{"formula": "rhombohedral Zn3CdO4", "sg": "#160", "xc": "HSE06", "lattice parameter a [Å]": 3.299, "unit-cell edge length c [Å]": 32.91, "calculated density [g/cm^3]": 5.983, "nearest-neighbor distance averaged over all atoms [Å]": 1.990, "shortest Cd–neighbor distance in the first coordination shell [Å]": 2.140, "longest Cd–neighbour distance in the first coordination sphere [Å]": 2.195}
{"formula": "tetragonal Sc2Y2CSb2", "sg": "#139", "xc": "PET-OMAD-S (machine-learned potential)", "remark": "without LO-TO splitting", "highest phonon wavenumber at q = 0 (without LO–TO splitting) [cm-1]": 498}
{"formula": "tetragonal Sn4AuRu", "sg": "#123", "xc": "r²SCAN", "density of states within about 0.2 eV of the Fermi energy [states/eV per atom]": 0.386, "direction-averaged ωp [eV]": 4.491, "in-plane Drude plasma frequency [eV]": 4.708, "free-carrier plasma energy in the c direction [eV]": 4.022, "directionally averaged resistivity–mean free path product [10⁻¹⁶ Ω m²]": 19.00, "resistivity–mean free path product in the basal plane [10⁻¹⁶ Ω m²]": 17.83}
{"formula": "monoclinic Pt4LaSr", "sg": "#12", "xc": "r²SCAN", "lattice parameter a [Å]": 8.867, "cell parameter along the b axis [Å]": 8.319, "unit-cell edge length c [Å]": 4.349, "calculated density [g/cm^3]": 11.96, "nearest-neighbor distance averaged over all atoms [Å]": 2.781, "mean nearest-neighbour (NN) distance of strontium for a coordination number of 12 [Å]": 3.292}